First-principles data

La substituting for Zr in monoclinic ZrO₂ (charge 0, spin 1/2, about C1 symmetry, nucleus: Zr with 7 O at 2.03 to 2.47 Å, 2.05 Å from the atom with the most spin) was studied in DD-PBE0 on HSE06 geometries (remark: a lower, rearranged state exists; the isotropic part lacks core polarization), where its Zr-91 spin-dipolar hyperfine constant A_dip (A∥ = A_iso + 2A_dip) equals 0.80 MHz.